monoclinic PdPtSi (space group Pm, #6), +1.5% biaxial strain in the (001) plane / PBEsol / a-axis lattice constant 6.483 Å / b 3.573 Å / unit cell dimension c 6.403 Å / crystal density 12.81 g/cc / avg. NN distance rNN 2.431 Å / shortest Pt–neighbor distance in the first coordination shell 2.367 Å
cubic ordered InP0.5As0.5 (space group F-43m, #216) / PBEsol / a-axis lattice constant 11.94 Å / crystal density 5.232 g/cc / avg. NN distance rNN 2.570 Å / shortest As–neighbor distance in the first coordination shell 2.596 Å / distance from As to its farthest first-shell neighbor 2.616 Å
orthorhombic ordered Sn0.5Si0.5O2 (space group Pmmm, #47), at 5 GPa / r2SCAN / a-axis lattice constant 2.936 Å / b 6.299 Å / unit cell dimension c 6.412 Å / crystal density 5.903 g/cc / avg. NN distance rNN 1.861 Å / shortest Si–neighbor distance in the first coordination shell 1.755 Å
Ti2GaAl (space group P4/mmm) / PBE / a-axis lattice constant 2.826 Å / unit cell dimension c 8.024 Å / crystal density 4.986 g/cc / avg. NN distance rNN 2.814 Å / shortest Ti–neighbor distance in the first coordination shell 2.810 Å / distance from Ti to its farthest first-shell neighbor 2.853 Å
Fe4Ni (space group R-3m) / PBE / a-axis lattice constant 2.531 Å / unit cell dimension c 31.72 Å / crystal density 7.988 g/cc / avg. NN distance rNN 2.524 Å / shortest Ni–neighbor distance in the first coordination shell 2.520 Å / distance from Ni to its farthest first-shell neighbor 2.531 Å
PbCdTe2 (space group P3m1), at 1.5 GPa / LDA / a-axis lattice constant 4.423 Å / unit cell dimension c 8.525 Å / crystal density 6.609 g/cc / avg. NN distance rNN 2.801 Å / shortest Te–neighbor distance in the first coordination shell 2.718 Å / distance from Te to its farthest first-shell neighbor 2.989 Å
YCr5Fe7 (space group Imm2), +2% biaxial strain in the (001) plane / PBEsol / a-axis lattice constant 4.748 Å / b 8.269 Å / unit cell dimension c 8.057 Å / crystal density 7.767 g/cc / avg. NN distance rNN 2.335 Å / shortest Cr–neighbor distance in the first coordination shell 2.151 Å
1T-SnSSe, -1.5% biaxial strain in the (0001) plane / PBE+D3(BJ) / a-axis lattice constant 3.698 Å / unit cell dimension c 5.991 Å / crystal density 5.378 g/cc / avg. NN distance rNN 2.628 Å / shortest Se–neighbor distance in the first coordination shell 2.686 Å / distance from Se to its farthest first-shell neighbor 2.686 Å
tetragonal ordered Ga0.5Al0.5P (space group P-4m2, #115), -1% biaxial strain in the (001) plane / PBE / a-axis lattice constant 3.856 Å / unit cell dimension c 5.550 Å / crystal density 3.192 g/cc / avg. NN distance rNN 2.374 Å / shortest P–neighbor distance in the first coordination shell 2.372 Å / distance from P to its farthest first-shell neighbor 2.379 Å
monoclinic SnGeSiN4 (space group P21/m, #11), -1% biaxial strain in the (001) plane / LDA / a-axis lattice constant 8.008 Å / b 3.070 Å / unit cell dimension c 8.239 Å / crystal density 5.167 g/cc / avg. NN distance rNN 1.794 Å / shortest Sn–neighbor distance in the first coordination shell 1.974 Å
tetragonal Ni2CoRuSi8 (space group P4mm, #99), +0.5% biaxial strain in the (001) plane / PBE / a-axis lattice constant 3.855 Å / unit cell dimension c 11.05 Å / crystal density 5.077 g/cc / avg. NN distance rNN 2.343 Å / shortest Si–neighbor distance in the first coordination shell 2.300 Å / distance from Si to its farthest first-shell neighbor 3.030 Å
cubic Fe6La6P17 (space group I-43m, #217) / PBE / a-axis lattice constant 10.24 Å
NaVS2 (space group C2/m), +4.5% biaxial strain in the (001) plane / PBEsol / a-axis lattice constant 6.246 Å / b 3.583 Å / unit cell dimension c 6.752 Å / crystal density 3.193 g/cc / avg. NN distance rNN 2.536 Å / shortest S–neighbor distance in the first coordination shell 2.442 Å
CdI2-type platinum(IV) selenide, -2.4% uniaxial strain along [1-100] / PBE+D3(BJ) / a-axis lattice constant 3.713 Å / unit cell dimension c 4.870 Å / crystal density 9.930 g/cc / avg. NN distance rNN 2.509 Å / shortest Se–neighbor distance in the first coordination shell 2.509 Å / distance from Se to its farthest first-shell neighbor 2.526 Å; vs experiment: unstrained PtSe2 (CdI2 type, P-3m1): a = 3.732, c = 5.072 Å; unstrained PtSe2 (P-3m1): density = 9.53 g/cm³
tetragonal ZnPb2Te3 (space group I4/mmm, #139), at 2 GPa / r2SCAN / a-axis lattice constant 4.463 Å / unit cell dimension c 18.22 Å / crystal density 7.893 g/cc / avg. NN distance rNN 2.876 Å / shortest Te–neighbor distance in the first coordination shell 2.711 Å / distance from Te to its farthest first-shell neighbor 3.155 Å
hexagonal ZrSiC2 (space group P63mc, #186), +2% biaxial strain in the (0001) plane / PBEsol / a-axis lattice constant 3.352 Å / unit cell dimension c 11.11 Å / crystal density 4.403 g/cc / avg. NN distance rNN 1.982 Å / shortest Si–neighbor distance in the first coordination shell 1.895 Å / distance from Si to its farthest first-shell neighbor 2.013 Å
Y2TaNbO8 (space group Immm) / PBE / a-axis lattice constant 6.484 Å / b 6.954 Å / unit cell dimension c 7.186 Å / crystal density 5.942 g/cc / avg. NN distance rNN 2.033 Å / shortest Ta–neighbor distance in the first coordination shell 1.965 Å
trigonal CuPtCo (space group P3m1, #156), +1.5% biaxial strain in the (0001) plane / PBE / a-axis lattice constant 2.716 Å / unit cell dimension c 6.311 Å / crystal density 13.08 g/cc / avg. NN distance rNN 2.565 Å / shortest Co–neighbor distance in the first coordination shell 2.530 Å / distance from Co to its farthest first-shell neighbor 2.716 Å
α-elemental iron, at 4 GPa / PBE / a-axis lattice constant 2.817 Å / crystal density 8.293 g/cc / avg. NN distance rNN 2.440 Å / shortest Fe–neighbor distance in the first coordination shell 2.440 Å / distance from Fe to its farthest first-shell neighbor 2.440 Å / (V − V0)/V0 -1.913 %; vs experiment: Fe (bcc, Im-3m) at ambient pressure: a = 2.866 Å (bulk); Fe (α, Im-3m) at ambient pressure: density = 7.87 g/cm³
orthorhombic titanium monosilicide (space group Cmmm, #65), -1% uniaxial strain along [001] / PBEsol / a-axis lattice constant 3.622 Å / b 4.150 Å / unit cell dimension c 3.751 Å / crystal density 4.475 g/cc / avg. NN distance rNN 2.607 Å / shortest Ti–neighbor distance in the first coordination shell 2.607 Å; vs experiment: unstrained TiSi (FeB type, Pnma): density = 4.34 g/cm³
rhombohedral OsNbLi2O6 (space group R3, #146), -1.2% biaxial strain in the (0001) plane / LDA / a-axis lattice constant 5.006 Å / unit cell dimension c 13.63 Å / crystal density 6.620 g/cc / avg. NN distance rNN 1.927 Å / shortest Li–neighbor distance in the first coordination shell 1.969 Å / distance from Li to its farthest first-shell neighbor 1.975 Å
tetragonal AlMgNi6C2 (space group P4/mmm, #123), at 15 GPa / PBE / a-axis lattice constant 3.705 Å / unit cell dimension c 7.438 Å / crystal density 6.951 g/cc / avg. NN distance rNN 1.996 Å / shortest Al–neighbor distance in the first coordination shell 2.536 Å / distance from Al to its farthest first-shell neighbor 2.620 Å
hexagonal vanadium(IV) carbide (space group P-6m2, #187), -2% biaxial strain in the (0001) plane / PBEsol / a-axis lattice constant 2.750 Å / unit cell dimension c 2.680 Å / crystal density 5.959 g/cc / avg. NN distance rNN 2.077 Å / shortest C–neighbor distance in the first coordination shell 2.077 Å / distance from C to its farthest first-shell neighbor 2.077 Å; vs experiment: unstrained VC (face-centred cubic, Fm-3m): density = 5.77 g/cm³
orthorhombic GaAl2YN4 (space group Cmmm, #65) / PBE / a-axis lattice constant 6.192 Å / b 8.659 Å / unit cell dimension c 3.139 Å / crystal density 5.300 g/cc / avg. NN distance rNN 2.131 Å / shortest N–neighbor distance in the first coordination shell 2.062 Å